Computed values

r2SCAN+rVV10 gives a free-standing (100) film of 2 cation layers cut from body-centred tetragonal (P42/mnm) ZnO (Miller indices referred to a 5.5 × 5.5 × 3.3 Å cell, clean surface) (remark: not checked against measurements) a surface stress fxx (x along the 3.25 Å cell edge, tensile > 0) of -2.01 N/m, a surface stress component perpendicular to the 3.25 Å axis (positive in tension) of -2.27 N/m and a shear surface stress abs(f12) (axis 1 along the 3.25 Å lattice vector) of 0.00 N/m.